Simulation summary

Ba3Ga2Ge2 (space group No. 71)
functional: AM05
remark: doubtful: it includes the strain energy of another functional's geometry
formation energy per atom: -0.57 eV per atom

MnNi7 (space group Im-3m)
functional: DFT (PBEsol)
formation energy per atom: 0.07 eV per atom